DFT results

AlGaInAs3 [P3m1, #156] was studied in optB88-vdW, where its formation enthalpy equals -0.36 eV atom⁻¹.

PbLi2NP [P4/mmm, #123] was studied in RPBE, where its formation enthalpy equals 0.01 eV atom⁻¹.

SnBaCs2I6 [P4/m, #83] was studied in PBE+D3(BJ) (remark: doubtful: it includes the strain energy of another functional's geometry), where its formation enthalpy equals -1.59 eV atom⁻¹.

Within GGA-PBE, CrDy2C2 [P4_2/mnm, #136] is found to have a formation enthalpy of -0.24 eV atom⁻¹.

SnTiSe4 [Imma, #74] was studied in GGA-PBEsol, where its formation enthalpy equals -0.66 eV atom⁻¹.

PbNaAs [P4/nmm, #129] was studied in PBE+D3(BJ), where its formation enthalpy equals -0.10 eV atom⁻¹.

Within GGA-PBEsol, BaPbZr2O6 [P4/mmm] is found to have a formation enthalpy of -2.93 eV atom⁻¹.

Experiment gives Al3Ni2 (P-3m1) a formation enthalpy of -282.6 kJ/mol, or -0.5858 eV/atom (δ). delta-Al3Ni2 was studied in GGA-PBEsol, where its formation enthalpy equals -0.63 eV atom⁻¹.

Experiment gives LiNO2 (phase not stated) a formation enthalpy of -372.4 kJ/mol (298 K). LiNO2 [Imm2, #44] was studied in PBEsol+D3, where its formation enthalpy equals -1.15 eV atom⁻¹.

Within GGA-PBE, CdCoTb4 [F-43m, #216] is found to have a formation enthalpy of -0.24 eV atom⁻¹.

MoTaV2C4 [C2/m, #12] was studied in PET-OMat-S (machine-learned potential), where its formation enthalpy equals -0.36 eV atom⁻¹.

Within MACE-MPA-0 (machine-learned potential), ZnBe3S2Te2 [R3m, #160] is found to have a formation enthalpy of -0.57 eV atom⁻¹.

Within GGA-PBEsol, AuIn4 [I4/mmm] is found to have a formation enthalpy of -0.06 eV atom⁻¹.

TiMoCu [F-43m] was studied in WC, where its formation enthalpy equals 1.03 eV atom⁻¹.

ordered CdS0.5Se0.25Te0.25 [P3m1, #156] was studied in MACE-MPA-0 (machine-learned potential), where its formation enthalpy equals -0.58 eV atom⁻¹.

Within r²SCAN, ordered Cd0.2Hg0.8Te [Imm2, #44] is found to have a formation enthalpy of -0.26 eV atom⁻¹.

Within MACE-MPA-0 (machine-learned potential), VWCN [Pmm2] is found to have a formation enthalpy of -0.39 eV atom⁻¹.

Ag8S [Immm, #71] (initial space group: Immm) was studied in r²SCAN, where its formation enthalpy equals 0.14 eV atom⁻¹.

Within SevenNet-l3i5 (machine-learned potential), Na6Cl5Br [Cmmm, #65] is found to have a formation enthalpy of -1.81 eV atom⁻¹.

HfSnS4 [Cmmm] was studied in GGA-PBE, where its formation enthalpy equals -0.83 eV atom⁻¹.

L12 Zn3Nb was studied in GGA-PBEsol, where its formation enthalpy equals -0.17 eV atom⁻¹.

Within PBE+U, LiCoMo2O8 [C2/c] is found to have a formation enthalpy of -1.92 eV atom⁻¹.

GaTaO4 (gallium orthotantalate) [P3_121, #152] was studied in MACE-MPA-0 (machine-learned potential), where its formation enthalpy equals -2.51 eV atom⁻¹.

Within GGA-PBEsol, NbTi2VSi8 [Amm2, #38] is found to have a formation enthalpy of -0.55 eV atom⁻¹.